{"compound": "KLuHgF6", "space_group": "Imm2, no. 44", "method": "DFT (r2SCAN)", "total magnetic moment per atom [μB per atom]": 0.00}
{"compound": "SrCa2SnS4", "space_group": "P4/mmm, no. 123", "method": "DFT (r2SCAN)", "total magnetic moment per atom [μB per atom]": 0.00}
{"compound": "Li3TeF", "space_group": "Pm-3m, no. 221", "method": "r²SCAN+rVV10", "total magnetic moment per atom [μB per atom]": 0.00}
{"compound": "NaTiH4", "space_group": "P4/nbm, no. 125", "method": "DFT (r2SCAN)", "total magnetic moment per atom [μB per atom]": 0.00}
{"compound": "SrGa2Se4", "space_group": "Cccm", "method": "HSEsol", "total magnetic moment per atom [μB per atom]": 0.00}
{"compound": "Gd2Au2In", "space_group": "P4/mbm, no. 127", "method": "DFT (r2SCAN)", "remark": "the magnetic order is undecided", "total magnetic moment per atom [μB per atom]": 2.97}
{"compound": "K2Ca2CuO2(CO3)2", "space_group": "Fmmm, no. 69", "method": "DFT (r2SCAN)", "total magnetic moment per atom [μB per atom]": 0.00}
{"compound": "Mn(OH)Cl", "space_group": "P63mc", "method": "r²SCAN+rVV10", "total magnetic moment per atom [μB per atom]": 0.00}
{"compound": "Mn3GeN", "space_group": "I4/mcm, no. 140", "method": "DFT (r2SCAN)", "total magnetic moment per atom [μB per atom]": 0.65, "experiment": "saturation moment per atom 0.158 μB (T4 tetragonal, approximate, extrapolated to 0 K and infinite field)"}
{"compound": "PtCuGa", "space_group": "Pnma, no. 62", "method": "DFT (r2SCAN)", "total magnetic moment per atom [μB per atom]": 0.00}
{"compound": "SrZn5", "space_group": "P6/mmm, no. 191", "method": "DFT (r2SCAN)", "total magnetic moment per atom [μB per atom]": 0.00}
{"compound": "CsSnCl5", "space_group": "P-1, no. 2", "method": "r²SCAN+rVV10", "total magnetic moment per atom [μB per atom]": 0.00}
{"compound": "PbBeF6", "space_group": "R-3, no. 148", "method": "DFT (PBEsol)", "total magnetic moment per atom [μB per atom]": 0.00}
{"compound": "Na5Fe2O8", "space_group": "Cmm2", "method": "r²SCAN+U", "total magnetic moment per atom [μB per atom]": 0.00}
{"compound": "CeMoC2", "space_group": "Pnma, no. 62", "method": "DFT (r2SCAN)", "total magnetic moment per atom [μB per atom]": 0.00}
{"compound": "scheelite-type LiLuF4", "method": "r²SCAN+U", "total magnetic moment per atom [μB per atom]": 0.00}
{"compound": "CsMn2Te2", "space_group": "Fmmm, no. 69", "method": "DFT (r2SCAN)", "total magnetic moment per atom [μB per atom]": 0.00}
{"compound": "FeF4", "space_group": "P-421m", "method": "r²SCAN+U", "total magnetic moment per atom [μB per atom]": 0.00}
{"compound": "Sc6ZnAlO2", "space_group": "Fm-3m, no. 225", "method": "DFT (r2SCAN)", "total magnetic moment per atom [μB per atom]": 0.00}
{"compound": "CsBaInTe3", "space_group": "Cmcm, no. 63", "method": "DFT (r2SCAN)", "total magnetic moment per atom [μB per atom]": 0.00}
{"compound": "Be(HF2)2", "space_group": "I-42d", "method": "DFT (PBE)", "total magnetic moment per atom [μB per atom]": 0.00}
{"compound": "LiMnFe2O4", "space_group": "P-1, no. 2", "method": "r²SCAN+U", "total magnetic moment per atom [μB per atom]": 0.50}
{"compound": "SrMg2(PO4)2", "space_group": "P-3, no. 147", "method": "DFT (r2SCAN)", "total magnetic moment per atom [μB per atom]": 0.00}
{"compound": "K3NaLi2(BO3)2", "space_group": "C2, no. 5", "method": "DFT (PBE)", "total magnetic moment per atom [μB per atom]": 0.00}
{"compound": "CsAc2CuS4", "space_group": "Cmcm, no. 63", "method": "r²SCAN+rVV10", "total magnetic moment per atom [μB per atom]": 0.00}
{"compound": "CsTlSr2Cl6", "space_group": "I4/mmm, no. 139", "method": "DFT (r2SCAN)", "total magnetic moment per atom [μB per atom]": 0.00}
{"compound": "CeUO4", "space_group": "R-3m", "method": "r²SCAN+U", "total magnetic moment per atom [μB per atom]": 0.00}
{"compound": "MgPd2", "space_group": "Pnma", "method": "DFT (r2SCAN)", "total magnetic moment per atom [μB per atom]": 0.00}
{"compound": "Cs2NaTaS4", "space_group": "C2/c, no. 15", "method": "DFT (r2SCAN)", "total magnetic moment per atom [μB per atom]": 0.00}
{"compound": "Mg2BeP2", "space_group": "P-4m2", "method": "LAK", "total magnetic moment per atom [μB per atom]": 0.00}
{"compound": "YPdAu4", "space_group": "R3m, no. 160", "method": "DFT (r2SCAN)", "total magnetic moment per atom [μB per atom]": 0.00}
{"compound": "Rb2CrCl5", "space_group": "P4/mmm", "method": "r²SCAN+U", "total magnetic moment per atom [μB per atom]": 0.00}